{"formula": "Mn2NF", "sg": "Cm", "xc": "r2SCAN", "calculated band gap [eV]": 0.0}
{"formula": "HgTeO3", "sg": "P-1", "xc": "r²SCANh", "calculated band gap [eV]": 3.4}
{"formula": "Al2O3 (aluminum oxide)", "sg": "Cc", "xc": "HSE06", "calculated band gap [eV]": 5.7, "expt.": "Al2O3 (phase not stated): band gap 9.0 eV (bulk)"}
{"formula": "Bi(N3)3", "sg": "P-1", "xc": "DD-r²SCANH with spin-orbit coupling", "calculated band gap [eV]": 3.3}
{"formula": "Ta3SI3Br4", "sg": "P3m1", "xc": "DD-r²SCANH with spin-orbit coupling", "calculated band gap [eV]": 1.8}
{"formula": "Cu2CdGeTe3Se", "sg": "Cm", "xc": "HSE06+D3", "calculated band gap [eV]": 0.8}
{"formula": "RbIO4", "sg": "I41/a", "xc": "HSE06", "calculated band gap [eV]": 4.7}
{"formula": "intermetallic Ce3Au6Sn5", "sg": "Pmmn", "xc": "r²SCAN+rVV10", "calculated band gap [eV]": 0.0}
{"formula": "MgZrO3 (magnesium zirconium oxide)", "sg": "R-3", "xc": "DD-r²SCANH with spin-orbit coupling", "calculated band gap [eV]": 7.4}
{"formula": "TlAs3O8", "sg": "P-3", "xc": "r2SCAN", "calculated band gap [eV]": 2.7}
{"formula": "Ca2Cd2P3", "sg": "C2/m", "xc": "an optimally tuned hybrid with spin-orbit coupling", "calculated band gap [eV]": 1.2}
{"formula": "Al16As15PS48", "sg": "Cm", "xc": "HSE06", "calculated band gap [eV]": 1.8}
{"formula": "ordered Zr0.875Ti0.125Mo2O8", "sg": "C2/m", "xc": "HSE06", "calculated band gap [eV]": 4.3}
{"formula": "hexagonal La2O2S", "sg": "P-3m1", "xc": "HSE06", "calculated band gap [eV]": 4.1}
{"formula": "Sc4SiSe3", "sg": "I4/mmm", "xc": "r2SCAN", "calculated band gap [eV]": 0.0}
{"formula": "rock salt YS", "sg": "Fm-3m", "xc": "r2SCAN", "calculated band gap [eV]": 0.0, "expt.": "band gap 0 eV (a metal, no gap)"}
{"formula": "SrRuSi (strontium ruthenium silicide)", "sg": "P4/nmm", "xc": "r2SCAN", "calculated band gap [eV]": 0.0}
{"formula": "Cs3ErTe3 (cesium erbium telluride)", "sg": "C2/m", "xc": "HSE06", "remark": "4f levels left out", "calculated band gap [eV]": 2.9}
{"formula": "Sm3Hg5Cd", "sg": "P63/mcm", "xc": "r2SCAN", "remark": "4f levels left out", "calculated band gap [eV]": 0.0}
{"formula": "La3Cu2Si3", "sg": "Cmcm", "xc": "r2SCAN", "calculated band gap [eV]": 0.0}
{"formula": "intermetallic Dy2AuBi4", "sg": "P-4m2", "xc": "r²SCAN+rVV10", "remark": "4f levels left out", "calculated band gap [eV]": 0.0}
{"formula": "ZnBe2Se3", "sg": "Fdd2", "xc": "G0W0 with spin-orbit coupling", "calculated band gap [eV]": 4.0}
{"formula": "ordered AgInTe0.5S1.5", "sg": "C2", "xc": "DD-r²SCANH with spin-orbit coupling", "calculated band gap [eV]": 1.5}
{"formula": "CsPaO3 (cesium protactinium oxide)", "sg": "Pm-3m", "xc": "HSE06", "calculated band gap [eV]": 4.8}